First-principles data

TaClBr⁻ formation by electron attachment to gas-phase TaClBr$_{2}$ with loss of a neutral bromine atom; ωB97M-V//ωB97X-D3(BJ) (remark: not checked against measurements; a ground state's spin is unsure); minimum energy thermochemically required for the reaction at 0 K: 2.31 eV
the gas-phase dissociative electron attachment e⁻ + ScCp3 → ScCp2⁻ + Cp; PBE0-D3(BJ)//ωB97X-D3(BJ) (remark: not checked against measurements; a ground state's spin is unsure); minimum energy thermochemically required for the reaction at 0 K: 2.82 eV